| Formula | System | Functional | Remark | Result |
|---|---|---|---|---|
| hydroxyl-terminated β-Ga2O3(010), 5.8 terminal OH and 5.8 bridging OH per nm² | reaction O-H* + (O)2GaMe* → (O)3Ga* + CH4 (later ligand exchange; following O-H* + GaMe3 → O-GaMe2* + CH4 and then O-H* + O-GaMe2* → (O)2GaMe* + CH4; the grafted Ga is bonded to two O and two OH of the surface), 1.37 nm² cell | HSE06-D3(BJ)//r2SCAN+rVV10 | r2SCAN+rVV10 missed its lab check on barriers | forward reaction barrier, Ea,fwd 1.61 eV; backward barrier from the adsorbed products 1.21 eV |
| H-covered Si(001)-2×1, calculated in a cell of four dimers | reaction H* + H* → H2(g) (recombinative desorption) at the two atoms of one dimer (Si-H and Si-H), 1.18 nm² cell | HSE06-D3(BJ)//r2SCAN+rVV10 with a CCSD(T) cluster correction | r2SCAN+rVV10 missed its lab check on barriers | forward reaction barrier, Ea,fwd 2.87 eV; backward barrier from the adsorbed products 0.73 eV |
| α-cristobalite SiO2(101) at a single-silanol coverage of 4.9 groups/nm² | etch step (*O)3Si(SH) + HCl(g) → (*O)2SiCl(SH) + *OH (HCl breaking the Si-O back bond), 1.63 nm² cell | HSE06-D3(BJ)//r2SCAN+rVV10 | r2SCAN+rVV10 missed its lab check on barriers | activation energy Ea with respect to the adsorbed reactant state 1.78 eV; ETS (relative to separated reactants) 1.35 eV; energy barrier for the reverse reaction 0.42 eV |
| OH-covered Cu2O(100) (5.6 bridging OH per nm²), a model for native Cu oxide | reaction [C4H9O3P]H* + MoCl5 → [C4H9O3P]MoCl4* + HCl at a full inhibitor layer of butylphosphonic acid (bound by BuPO3H2 + OH* → PC4H10O3* + H2O; 5.6 per nm²), less one molecule per cell,, 1.43 nm² cell | r2SCAN+rVV10 | not checked against measurements; from a constrained structure, not a true saddle; its electronic state is in doubt; the adsorbed precursor is ionized, so this holds only at about one per cell; the reference layer relaxed to a lower form; the true top may be higher | reaction barrier from the adsorbed state 1.90 eV |
| LaAlO3 with an amorphous structure | reaction La-O + H2O → La-OH + H-O of one molecule with one La-O bond, at the bond with the lowest transition state found | r2SCAN on r2SCAN+rVV10 geometries | barely checked against measurements; a learned potential made the glass; probably about 0.2 eV too low, to judge by coupled cluster on molecules; the search is unsure in glasses with a metal; the molecule may have easier ways to react; the attacked bond doesn't fully break | reaction barrier measured from the molecule's most stable state beside the bond 0.04 eV |
| bare (0001) face of ruthenium | reaction Si(nBu)(OH)3 → C4H11O3Si* + H* (by C-H scission; Si(nBu)(OH)3 = butyltrihydroxysilane), 1.01 nm² cell | RPBE//r2SCAN+rVV10 | r2SCAN+rVV10 missed its lab check on barriers; crowded by its periodic images | reaction barrier from the adsorbed state 1.01 eV; apparent activation energy relative to the separated reactants 1.25 eV |
| β-Si3N4(0001) with 6.0 NH2 and 6.0 NH per nm² | etch step (*N)2(*NH)TiF + H2O(g) → (*N)2TiF(OH)···*NH2 (H2O adding across the Ti-N back bond (to *NH); Ti in place of the reacting Si atom), 1.50 nm² cell | RPBE//r2SCAN+rVV10 | r2SCAN+rVV10 missed its lab check on barriers | activation energy Ea with respect to the adsorbed reactant state 1.17 eV; ETS (relative to separated reactants) 0.91 eV; energy barrier for the reverse reaction 0.63 eV |
| bare C54-TiSi2(001) | reaction BuPO3H2 → O2P(OH)Bu* + H* (by O-H scission; BuPO3H2 = butylphosphonic acid), 1.57 nm² cell | r2SCAN+rVV10 | this method missed its lab check on barriers; the slab has a lower form | reaction barrier from the adsorbed state 0.52 eV; apparent activation energy relative to the separated reactants -1.91 eV |
| otherwise hydrogen-covered silicon (001)-(2×1) surface | reaction PH2* + H* → PH* + H2(g) (elimination from an adsorbed fragment; the group's H leaves with the other site's H, and its P atom bonds to that site) at neighbouring atoms of two dimers in one row (Ge-PH2 and Ge-H), 2.36 nm² cell | rev-vdW-DF2//r2SCAN+rVV10 | not checked against measurements; a spin crossing wasn't calculated | forward reaction barrier, Ea,fwd 1.99 eV; backward barrier from the adsorbed products 0.88 eV |
| bare (110) face of tungsten | reaction C5H13O2Si* + H2O → C5H14O3Si + H* at a full inhibitor layer of trimethoxy(propyl)silane (bound by Si(nPr)(OMe)3 → SiC5H13O2* + CH2O* + ½ H2; 2.0 per nm²), 1.48 nm² cell | r2SCAN+rVV10 | this method missed its lab check on layers' densities and losses; a lower path may exist; other bonds change too; the reference surface relaxed to a lower form | reaction barrier from the adsorbed state 1.32 eV; apparent activation energy relative to the separated reactants 0.91 eV |
| otherwise H-terminated 4H-SiC(000-1) with bilayer steps | reaction F* + H* → HF(g) (recombinative desorption) at an atom of a step's edge and the lower terrace's nearest (Si-F and C-H), 2.62 nm² cell | HSE06-D3(BJ)//r2SCAN+rVV10 with a ωB97M-V cluster correction | r2SCAN+rVV10 missed its lab check on barriers; a state with two lone dangling bonds may have a lower, spin-polarized form; the saddle may be that of another motion | forward reaction barrier, Ea,fwd 4.81 eV; backward barrier from the adsorbed products 0.02 eV |
| clean Ge(001)-2×1, with its top layer of P | reaction 2 P (top layer) → P2(g) + a dimer vacancy (desorption of a group V dimer) at the two atoms of one dimer (bare P and bare P), 2.56 nm² cell | HSE06-D3(BJ)//r2SCAN+rVV10 | not checked against measurements; for the first to leave a perfect terrace; no saddle was found | forward reaction barrier, Ea,fwd 4.93 eV |
| hydroxylated (-111) surface of monoclinic HfO2 with terminal and bridging OH coverages of 2.3 and 2.3 nm⁻², respectively | reaction O-H* + SiMe3(NMe2) → O-SiMe3* + HNMe2 (SiMe3(NMe2) = (dimethylamino)trimethylsilane), 1.31 nm² cell | ωB97M-V//r2SCAN+rVV10 | r2SCAN+rVV10 missed its lab check on barriers; the adsorbed and transition states count from slightly different forms of the surface; the reference surface relaxed to a lower form | reaction barrier from the adsorbed state 0.84 eV |
| adsorbate-free Si(001)-2×1 with one Sb atom on the nearest crystallographically similar top site not bonded to the site | reaction SiH4(g) → SiH3* + H* (dissociative adsorption) at the two atoms of one dimer (bare Si and bare Si), 2.36 nm² cell | HSE06-D3(BJ)//r2SCAN+rVV10 | r2SCAN+rVV10 missed its lab check on barriers | energy barrier measured from the adsorbed state 0.25 eV; TS energy vs. separated reactants -0.23 eV; activation energy for the back reaction 2.16 eV; Ea,overall (largest energy increase from any state to a later one) 0.25 eV |
| hydroxylated anatase-phase TiO2 (001), terminal OH site density 4.7 per nm² | reaction O-H* + HfCl4 → O-HfCl3* + HCl (first ligand exchange), 1.28 nm² cell | ωB97M-V//r2SCAN+rVV10 | r2SCAN+rVV10 missed its lab check on barriers; a lower path may exist | energy barrier measured from the adsorbed state 0.89 eV; TS energy vs. separated reactants -0.60 eV; backward barrier from the adsorbed products 0.57 eV; energetic span of the reaction path, desorption included (largest rise from any state to a later one) 0.89 eV |
| amorphous WO3 with 4.1 OH per nm² (a model of tungsten's native oxide) | reaction O-H* + Ru(PhEt)(Et-chd) → O-Ru(PhEt)(Et-chd·H)* (Ru(PhEt)(Et-chd) = (1-ethyl-1,4-cyclohexadiene)(ethylbenzene)ruthenium), 1.46 nm² cell | optB88-vdW//r2SCAN+rVV10 | r2SCAN+rVV10 missed its lab check on barriers; a higher saddle may lie on the way; a lower path may exist; an electron probably moves on adsorption; crowded by its periodic images; may be too low, as electrons probably enter the slab's coarsely sampled conduction band; one patch of a glass that a learned potential made; the adsorbed molecule is an ion | reaction barrier from the adsorbed state 1.29 eV |